| crystal | system | functional | remark | result |
|---|---|---|---|---|
| thermal ALD of Ni on Ni(111) from Ni[CH3C(NCH3)2]2, then H<sub>2</sub>O | doses: 10 Pa for 2 s then 100 Pa for 10 s, with 5 s purges, Me-amd: N,N'-dimethylacetamidinate | a mean-field microkinetic model on r2SCAN+rVV10//rev-vdW-DF2 (worse than guessing on published processes) | this model missed its lab check; the model has no sink for the precursor's carbon, so any that stays limits growth; no growth of Ni, with solid C favoured; that may be false, as this functional puts deposition too far uphill | net Ni growth per cycle (100 °C) 0.00 atoms/nm²; net Ni growth per cycle (200 °C) 0.00 atoms/nm² |
| thermal ALD of NiSi on Ni/Si-terminated NiSi(010) (axes b < a < c) from Ni(CO)<sub>4</sub>, then SiCl<sub>4</sub>, then H<sub>2</sub> | doses: 10 Pa for 2 s then 100 Pa for 10 s then 100 Pa for 10 s, with 5 s purges | a mean-field microkinetic model on r2SCAN+rVV10//rev-vdW-DF2 (worse than guessing on published processes) | this model missed its lab check; growth from the precursor alone may be false; the model has no sink for the precursor's carbon, so any that stays limits growth; saturation is unsure, as dense layers rebuild the surface; unlimited, CVD-like growth from an endless supply of gas, off the film's composition, with solid C favoured; not yet steady | net Ni growth per cycle (300 °C) 1900 atoms/nm²; net Si growth per cycle (300 °C) 0.00 atoms/nm² |